Formula & Symmetry & System & Theory & Remark & Result \\
\hline
theta-Al2O3 & - & interstitial H atom, charge 0, spin 1/2, about Cs symmetry, nucleus: Al with 6 O at 1.83 to 2.01 Å, 4.29 Å from the atom with the most spin & HSE06 hybrid DFT & this charge is never the stable one & aluminum-27 nuclear quadrupole coupling eQV_zz/h 4.24 MHz; nuclear quadrupole coupling asymmetry η 0.88; Voronoi spin population of the atom 0.005 electrons; s-orbital spin population in the atom's PAW sphere 0.002 electrons; p-orbital spin population in the atom's PAW sphere 0.003 electrons; atomic d spin population ρd (PAW sphere) 0.001 electrons \\
wurtzite AlN & P6_3mc & N self-interstitial, charge -2, spin 1/2, about Cs symmetry, nucleus: Al with 5 N at 1.92 to 2.06 Å, 1.97 Å from the atom with the most spin & HSE06 hybrid DFT & this charge is never the stable one; the sign means little, as η is near 1 & aluminum-27 nuclear quadrupole coupling eQV_zz/h 0.79 MHz; nuclear quadrupole coupling asymmetry η 0.92 \\